Simulation summary

RaPdHg [P63/mmc] was studied in GGA-PBE, where its magnetization M equals 0.00 μB/atom. Within r²SCAN+rVV10, for the best-conducting or the mean polarisation, zincblende SnSb (remark: above a zero of ε1 at 1.24 eV that is too damped to count) is found to have a lowest plasmon energy (best-conducting or mean polarization) of 12.90 eV. Within r²SCAN, of the electrons alone, at long wavelengths, Ca(ClO2)2 [C2/m] is found to have a refractive index anisotropy (Δn) of 0.350 and an index of refraction (n) of 1.806. LiC8 [R3m] was studied in r²SCAN+rVV10, from the optical spectrum, where its intraband plasma frequency equals 5.20 eV.